| crystal | symmetry | case | method | calculated band gap [eV] |
|---|---|---|---|---|
| BaMoS4 | I41/a | +2.4% biaxial strain in the (001) plane | GLLB-SC | 2.1 |